Computed values

Formula  Space group  System  Method  Remark  Defect formation energy [eV]
silver thallium iodide AgTlI2  I4/mcm  neutral vacant Tl site, 32-atom simulation cell, with respect to the elemental phases  r2SCAN  -  1.88
MgMn2Pd5 intermetallic  I4/mmm  neutral vacant Mg site, 32-atom simulation cell, with respect to the elemental phases  r2SCAN  -  2.86
gallium aluminum arsenide Ga4Al3As7  R3  neutral vacant As site (next to 1 Al and 3 Ga), 42-atom simulation cell, with respect to the elemental phases  PET-OMat-S (machine-learned potential)  -  3.19
hafnium titanium nitride Hf3Ti2N5  I4/mmm  neutral H in an interstitial position, 50-atom simulation cell, with respect to the elemental phases  HSE06  doubtful: it includes the strain energy of another functional's geometry  1.80
Pd3Cu13 intermetallic  Amm2  neutral vacant Pd site (next to 11 Cu and 1 Pd), supercell of 32 atoms, under palladium-rich conditions  PET-OMAD-S (machine-learned potential)  -  1.69
zirconium ruthenium iodide ZrRuI6  P31m  neutral Ru interstitial, 24-atom simulation cell, with respect to the elemental phases  PET-OMat-S (machine-learned potential)  doubtful: it includes the strain energy of another functional's geometry  2.67
indium aluminum sulfide InAlS2  I4/mcm  neutral Al interstitial, 32-atom simulation cell, with respect to the elemental phases  HSE06  doubtful: it includes the strain energy of another functional's geometry  2.56
Ca2YAu3 intermetallic  Cmmm  neutral antisite Y on the Ca sublattice, 24-atom simulation cell, with respect to the elemental phases  r2SCAN  -  -0.28
VNi5  Cmmm  neutral V vacancy, 36-atom cell, Ni-rich  HSE06  doubtful: it includes the strain energy of another functional's geometry  2.95
hafnium indium nitride Hf6In2N  Fm-3m  neutral vacant Hf site, 36-atom simulation cell, with respect to the elemental phases  r2SCAN+D3(BJ)  -  2.19
Na2CdSnCl6  R3  neutral Sn-on-Na antisite (site 2 of 2), 30-atom cell, from the pure elements  MS0  doubtful: it includes the strain energy of another functional's geometry  4.34
TiNbMoGa intermetallic  P4mm  neutral antisite Nb on the Ti sublattice, 32-atom simulation cell, with respect to the elemental phases  r2SCAN+SOC  doubtful: it includes the strain energy of another functional's geometry  0.47
Nb2VAu2  I4/mmm  neutral Nb-on-V antisite, 25-atom cell, from the pure elements  optPBE-vdW  doubtful: it includes the strain energy of another functional's geometry  -0.01
manganese iron nitride MnFe3N4  I-42m  neutral antisite Mn on the Fe sublattice (site 2 of 2), 32-atom simulation cell, with respect to the elemental phases  PBEsol  -  -0.31
titanium oxide Ti4O  Pmmm  neutral vacant Ti site (site 2 of 6), supercell of 30 atoms, under titanium-rich conditions  r2SCAN  -  3.83
titanium silicide TiSi  Cmcm  neutral vacant Si site, supercell of 24 atoms, under titanium-rich conditions  HSE06  doubtful: it includes the strain energy of another functional's geometry  1.30
vanadium gallium nitride V3GaN  Cmcm  neutral vacant N site, 30-atom simulation cell, with respect to the elemental phases  HSE06  doubtful: it includes the strain energy of another functional's geometry  3.25
copper zinc gallium selenide CuZn2GaSe4  R3m  neutral antisite Zn on the Cu sublattice, 32-atom simulation cell, with respect to the elemental phases  PET-MAD-S 1.6 (machine-learned potential)  -  -1.01
manganese cobalt silicide MnCo2Si  P4/mmm  neutral vacant Mn site, 32-atom simulation cell, with respect to the elemental phases  PET-OMat-S (machine-learned potential)  -  1.65
hafnium zirconium titanium nitride HfZr2TiN4  P3m1  neutral vacant N site (next to 2 N, 3 Ti and 3 Zr), 32-atom simulation cell, with respect to the elemental phases  r2SCAN  -  3.28
AgCu2  Cm  neutral Cu-on-Ag antisite (site 1 of 3), 36-atom cell, Cu-rich  LDA  doubtful: it includes the strain energy of another functional's geometry  0.60
cubic Laves phase TmAl2  -  neutral vacant Tm site, supercell of 24 atoms, under aluminum-rich conditions  PBEsol  -  1.08
sodium strontium arsenide NaSrAs  F-43m  neutral vacant Na site, 24-atom simulation cell, with respect to the elemental phases  r2SCAN  -  2.19
Ca2Al2Se5  P-3m1  neutral Se vacancy (6-fold site), 36-atom cell, from the pure elements  rev-vdW-DF2  -  4.39